First-principles data

Ti6AgSn (space group P-6m2) / HISS / computed band gap 0.0 eV
PtAu2 (space group I4/mmm) / AM05 / computed band gap 0.0 eV